First-principles data

When the reaction Sb (adatom) + As (top layer) → Sb (top layer) + As (adatom) (incorporation of an adatom) on adsorbate-free GaAs(110) (1.35 nm² cell) is calculated with HSE06-D3(BJ)//r²SCAN+rVV10 (remark: not checked against measurements), the incorporation energy E_inc, negative for favourable incorporation is 0.46 eV.